(0001) face of beta-Si3N4 carrying 6.0 NH2 sites and 6.0 NH sites per nm², band of the Si-N stretch of NH2 bonded to Si (mixed with the motion of the slab's own bonds; 2 modes per cell) at the reacting site before the step N-H* + SiMe3(NMe2) → N-SiMe2(NMe2)* + CH4, 1.5 nm² supercell; r2SCAN+rVV10 (remark: such values missed their lab check in r2SCAN+rVV10); intensity-weighted mean harmonic frequency 836 1/cm; harmonic frequency of the deuterated isotopologue (D replacing H) 794 1/cm
4H-SiC(11-20)/SiO2 interface structure, Si atom (bonded to 4 C at 1.83 to 1.88 Å; 2.6 Å from the defect's centre; 5.1 Å into the 4H-SiC from the interface) at interstitial C (charge +1; spin moment 1 μB; 7.3 Å into the 4H-SiC from the interface) in a stack; HSE06 ΔSCF (remark: atoms' shifts narrowly missed their lab check; one small model of the interface; the mean of any spin-split line; the frozen core made Si's shifts 12% too large in test molecules); Si 2p chemical shift relative to the same atom in the absence of the defect 0.45 eV
zinc-blende GaP in F-43m, Hf on Ga's site, charge +1; DFT (PBEsol) (remark: from a small supercell, whose images affect the defect strongly); distance between Hf and its 4 nearest P neighbours 2.48 Å; Hf–P bond-stretching force constant (4 nearest P neighbours) 9.6 eV/Å²
calcium-doped HfO2, monoclinic P21/c polymorph, 6.25% cation-site substitution, 3.12% of O sites vacant as compensation, lattice-matched to the polar phase's (111) plane under +2% biaxial strain, own minimum-energy orientation, cation disorder from a single Hf30Ca2O62 SQS; r2SCAN+rVV10; ρ 9.926 g/cm³; effective polar phonon wavenumber 336 1/cm
Ru at the Cu(111)/N-terminated wurtzite AlN(000-1) coincidence interface, area per solute 0.72 nm², supercell with 13:9 surface cells, rotation angle 13.9°, in-plane strains in AlN of -2.2% and -2.2%; RPBE (remark: the same calculation in r2SCAN missed its lab check; an idealized interface, with no sites tried inside the AlN; the fracture surfaces are metastable; a lower, rearranged form isn't counted; the conductor would break within itself first; includes a transfer of charge that parted faces wouldn't have); change in Griffith work of interfacial separation per solute atom (Rice-Wang, negative if embrittling), solute on the AlN fracture surface -0.52 eV
InGaZnO4 in P2/m, W on In's site next to a vacancy of Zn, Ga and Zn ordered in rows, charge +2, spin 1/2, on the In site with 6 O at a mean 2.19 Å, about C1 symmetry, nucleus: O with 1 Zn at 1.99 Å and 3 In at 2.16 to 2.18 Å, 2.92 Å from the atom with the most spin; hybrid DFT (HSE06) (remark: not fully relaxed); Fermi contact hyperfine coupling a_iso of ¹⁷O -2.54 MHz; b(¹⁷O) in A∥ = a + 2b -3.30 MHz; ¹⁷O nuclear quadrupole coupling e²Qq/h -0.70 MHz; ηQ 0.64; spin-up minus spin-down electron count in the atom's Voronoi cell 0.016 electrons; spin-up minus spin-down p occupation in the atom's PAW sphere 0.015 electrons
free-standing cubic (P-43m) HfO2(111) slab with 5 cation layers, at -1.5% biaxial strain, bare, held to its symmetry; r2SCAN+rVV10 (remark: not checked against measurements; keeps its phase only while its symmetry is held); mean cation–O bond length for 3-coordinate O on the negatively polarized surface 2.19 Å; average Bader charge of O bonded to 3 cations at the negative polar face -1.34 e; mean cation–O bond length for 4-coordinate O on the negatively polarized surface 2.17 Å; average Bader charge of O bonded to 4 cations at the negative polar face -1.34 e
gaseous TaCl2Br3⁺, doublet, rearranged, cation of: tribromodichlorotantalum; ωB97X-D3(BJ); ZPE correction 0.150 eV; harmonic frequency of the softest vibrational mode 6 1/cm; highest harmonic vibrational frequency 457 1/cm
removal of one iodine atom from an isolated GaI3 molecule to leave GaI2; r2SCAN-D4//ωB97X-D3(BJ) (remark: not checked against measurements); D_0 2.73 eV
slab model of the monoclinic Hf0.5Zr0.5O2 (010) surface (P21/c, free-standing, 6 cation layers), 1 H2O adsorbed on each side of the slab per 27 Å² cell, alternating Hf and Zr cation planes; r2SCAN+rVV10 (remark: the same calculation in HSE06 missed its lab check; sensitive to the arrangement of H; the k-mesh can miss a band edge); ionization energy (IE) from the bulk VBM to the higher of the two faces' vacuum levels 7.09 eV; depth of the bulk valence band maximum below the lower of the two surface vacuum levels 6.87 eV
MgAl2O4 in Fd-3m, cleavage on the (100) plane, spinel structure; DFT (r2SCAN) (remark: this method missed its lab check; the slab may have begun to change phase, so it may depend on the thickness; leaves out plastic flow and lattice trapping); minimum Griffith mode-I fracture toughness over crack-front directions 1.07 MPa m^0.5; maximum Griffith mode-I fracture toughness over crack-front directions 1.11 MPa m^0.5
Zr3O in P6322, DFT-r2SCAN optimised crystal structure; LAK + Boltzmann transport with a constant mean free path (remark: the same calculation in r2SCAN missed its lab check; so anisotropic that a polycrystal's value can lie far from the mean); apparent charge-carrier density from the modulus of the mean Hall constant at 295 K 6.35 ×10²² cm⁻³; Hall mobility per nm of mean free path at 295 K 0.441 cm²/Vs
gas-phase reaction Sn(NMe2)(OiPr)3 → Sn(OiPr)3 + NMe2; PBE0-D3(BJ); length of the Sn-N bond to the dissociating ligand before dissociation 2.000 Å; overall Wiberg-Mayer bond order between the leaving ligand and the rest of the complex 0.81; relaxed force constant of the breaking bond 277 N/m; Bader charge of the leaving ligand in the reactant -0.50 e; De (frozen fragment geometries) 256 kJ/mol
amorphous ternary oxide containing indium and gallium in a mole ratio of 3 to 1, O atom (neighbours Ga at 1.88 Å (which has 4 O), Ga at 1.94 Å (5 O), In at 2.12 Å (5 O); 2.93 Å from the defect) at an O vacancy (charge 0; the missing O was bonded to 3 In and 1 Ga; nearest metals Ga at 1.6 Å, In at 1.9 Å, In at 2.4 Å, In at 2.5 Å and In at 3.7 Å), 1 eV broadening applied, energy calibrant: measured ZnO peak; r2SCAN with a full core hole (remark: such values missed their lab check; a learned potential made the glass); O K-edge XANES peak energy (peak 5 of 5) 544.5 eV
aqueous-phase attack of the HF2⁻ ion that cleaves the Si–N bond of Si(OH)3-NHSiF3 (a cluster representing silicon nitride), microsolvated by 3 extra waters, 1 mol/L etchant, associative route; r2SCAN-D4/SMD//B3LYP-D4 (remark: this method missed its lab check); Gibbs free energy of association of the separated reactants into the reactant complex at 25 °C -3.9 kJ/mol; Gibbs energy of activation for TS1 measured from the separated reactants (Si-F formation and H transfer, 25 °C) 68.5 kJ/mol; relative Gibbs energy of intermediate 1 (adduct, 25 °C, separated reactants = 0) 4.1 kJ/mol; Gibbs free energy of TS2 (2 H transfers) relative to the separated reactants at 25 °C 11.8 kJ/mol; Gibbs energy ΔG of the 2nd intermediate (addition complex) relative to the infinitely separated reactants at 25 °C 3.2 kJ/mol; ΔG(TS3, 2 H transfers) vs. separated reactants at 25 °C 31.4 kJ/mol
5-layer stack of MoS2 in AbA BcB AbA BcB CbC stacking, stacking sequence read from the bottom up, capital letters denote anions; rev-vdW-DF2 (remark: not checked against measurements); vertical distance between the adjacent surface atomic planes of layers 1 and 2, counted from the bottom 3.018 Å; vertical distance between the adjacent surface atomic planes of layers 2 and 3, counted from the bottom 3.017 Å; vertical distance between the adjacent surface atomic planes of layers 3 and 4, counted from the bottom 3.017 Å; vertical distance between the adjacent surface atomic planes of layers 4 and 5, counted from the bottom 3.041 Å
the reaction RhH(PF3)4(g) + 2 SiH2I2(g) → RhSi(s) + SiI4(g) + 4 PF3(g) + 5/2 H2(g); CCSD(T) with measured sublimation enthalpies and rev-vdW-DF2's formation energy of the solid; ΔH_rxn(298 K) 0.04 eV
H-free a-SiO_xC_y with 9 at.% C (cell composition Si42C10O64), reaction Si-C + H2 → Si-H + H-C of one molecule with one Si-C bond, at one 1.92 Å bond picked as typical, with the attacked Si bonded to 2 O and 2 C, and the leaving C to 4 Si at angles of 100°, 110° and 113° to the bond, before the molecule comes; r2SCAN+rVV10 (remark: the glass is a bond-switching model); Bader effective charge of the Si being attacked 3.01 e; Bader charge on the leaving C atom -2.66 e
Pca2_1 ZrO2 (101) slab in vacuum (8 cation layers), c as the polar axis, uptake of 3 HF per surface in a 37 Å² cell; r2SCAN+rVV10 (remark: not checked against measurements; it may have no barrier to the lower form; sensitive to the arrangement of H; only metastable; the k-mesh can miss a band edge); ionization energy I at the face with positive polarization charge 5.33 eV; ionisation energy at the polarisation's negative face 7.54 eV; electron affinity χ of the positively poled surface 1.90 eV; electron affinity (negative polarization face) 4.11 eV; computed electronic band gap (counting any surface states) 3.43 eV
beta-gallium sesquioxide, O interstitial, most favourable atomic arrangement for each defect charge; DD-r2SCAN (remark: not checked against measurements); charge-state transition level (0/−2) referenced to the VBM 3.99 eV; shift per unit pressure of the (0/-2) defect level measured from the valence band edge, ET − EV 2 meV/GPa; pressure dependence of the (0/-2) level depth below EC, d(EC − ET)/dP 42 meV/GPa
gaseous AcOtBu, name: tert-butyl acetate; ωB97M-V//ωB97X-D3(BJ) (remark: not checked against measurements; the ion is at best metastable); adiabatic electron affinity for forming the anion as weakly bound fragments -0.22 eV; vertical photodetachment energy of the anion (loosely associated fragments) 2.93 eV
an isolated pair of neutral Zr and Ba atoms, lowest electronic state found; scalar-relativistic r2SCAN; highest occupied one-electron energy level at an internuclear separation of 2.4 Å -2.43 eV; highest occupied one-electron energy level at an internuclear separation of 2.6 Å -2.92 eV
Hf0.5Zr0.5O2 (polar orthorhombic, No. 29) doped with Gd and Nb on 12.5% and 12.5% of the cation sites respectively, fully relaxed, single Hf12Zr12Gd4Nb4O64 SQS; hybrid DFT (HSE06) (remark: not checked against measurements); a 5.297 Å; cell length b 5.078 Å; unit-cell edge c 5.108 Å
solid Zr(acac)3(OiPr), molecular crystal, space group Pna21, 4 formula units per primitive cell; PBE0-D4//rev-vdW-DF2 (remark: the same calculation in rev-vdW-DF2 missed its lab check on differences between like compounds); electronic energy change on sublimation (no vibrational terms) 129.3 kJ/mol; heat of sublimation at 298 K (approximated as static energy − 2RT) 124.3 kJ/mol; dispersion component (D4) of the static energy of sublimation 148.8 kJ/mol